Simulation summary

- PbSnZnSe₃ (lead tin zinc selenide) in P3m1: r2SCAN meta-GGA energy of formation -0.49 eV/atom